Within ωB97M-V//ωB97X-D3(BJ), gaseous Mo(NtBu)Br2⁺ (cation of: dibromo(tert-butylimido)molybdenum) is found to have a lowest-energy spin multiplicity of 2.
gaseous MoHF3 (name: trifluorohydridomolybdenum) was studied in ωB97M-V//ωB97X-D3(BJ), where its lowest-energy spin multiplicity equals 3.
gaseous SnMe(NMe2) (name: (dimethylamido)(methyl)tin) was studied in ωB97M-V//ωB97X-D3(BJ), where its lowest-energy spin multiplicity equals 1.
Within ωB97M-V//ωB97X-D3(BJ), gaseous Mo(iPrCp)2⁻ (anion of: bis(isopropylcyclopentadienyl)molybdenum) is found to have a lowest-energy spin multiplicity of 2.